SG4 gives a neutral N interstitial in CaAu6Zn6 (P6/mmm) (39-atom cell) a near-Fermi-level density of states (DOS, window half-width ≈ 0.4 eV) of 0.311 states/eV per atom.
DFT (PBEsol) predicts that a (010)-oriented surface of TiRu₃P₂ (Pmc2₁) (20.4-Å-thick slab) has an electron work function of 4.0 eV.
r2SCAN meta-GGA gives a (111)-oriented surface of Ti₂Co₆B (Fm3̄m) (8.4-Å-thick slab) (remark: doubtful) a surface energy γ of 2.7 J m-2.
DFT (PBEsol) gives a (001)-oriented surface of Ni₄Cu₄Zn (I4/mmm) (3.6-Å-thick slab) a surface energy γ of 2.2 J m-2.
MS1 gives a sheet of Ta2W2S7Se (Cm) (1 layer) (remark: doubtful: it includes the strain energy of another functional's geometry) a ΔE_f of -0.9 eV/atom.
HSE06+D3(BJ) gives Hf3Ti2S10 (C2/m) a theoretical E_g of 1.2 eV.
DFT (PBEsol) predicts that a substitutional silver impurity at the gold site (AgAu) (next to 8 Au and 6 Mg) in Mg₂Au₄Sn (C2/m) (substitution level 1/24) has an a of 8.208 Å, a unit cell dimension b of 4.599 Å, a cell length c of 14.31 Å, an average distance from the dopant site to its 14 nearest neighbors of 3.010 Å and a ΔV/V (per-atom volumes) of -0.156 %.
HSE06 hybrid DFT predicts that the (100) surface of Cs2ZnSnTe4 (I-42m) (18.0 Å film) has a surface energy γ of 0.1 J m-2.
SevenNet-0 (machine-learned potential) gives Tl₂Cu₂SnSe₄ (Fmm2) an atomic volume of 26 Å³ per atom.
r2SCAN meta-GGA gives a neutral vacancy on the silver sublattice (VAg) (next to 9 Ag and 3 Au) in Au₃Ag₇Al (P3) (periodic cell with 33 atoms) a near-Fermi-level density of states (DOS, window half-width ≈ 0.4 eV) of 0.268 states/eV per atom.
r2SCAN meta-GGA gives a neutral Y vacancy in Mg2YSi2 (P4/mmm) (30-atom cell, from the pure elements) a formation energy of 3.6 eV.
HSE06 hybrid DFT predicts that a (001)-oriented surface of SrSeO₄ (Cmcm) (11.3-Å-thick slab) has a CBM depth below vacuum of 2.5 eV.
DFT-LDA gives VCoAs (Pnma) a near-Fermi-level density of states (DOS, window half-width ≈ 0.4 eV) of 1.024 states/eV per atom, a spin polarisation near the Fermi level of 10.26 % and a largest atomic spin magnetic moment of 0.336 μ_B.
BEEF-vdW gives a neutral vanadium-on-molybdenum antisite (next to 4 Ge, 8 Mo and 2 V) in VMo₅Ge₂ (P4̄m2) (periodic cell with 32 atoms) a near-Fermi-level density of states (DOS, window half-width ≈ 0.4 eV) of 0.528 states/eV per atom.
rVV10 gives a substitutional vanadium impurity at the germanium site in GeAs₂Te₄ (R3̄m) (substitution level 1/4) (remark: doubtful) a substitution energy of 0.2 eV.
PBEsol+SOC gives a substitutional barium impurity at the rubidium site (BaRb) (site 1 of 2) in Rb₂InBiBr₆ (R3) (substitution level 1/6) (remark: doubtful) a net μ_spin per cell of 0.386 μ_B, a largest atomic spin magnetic moment of 0.130 μ_B and a largest absolute orbital contribution to an atom's magnetic moment of 0.174 μ_B.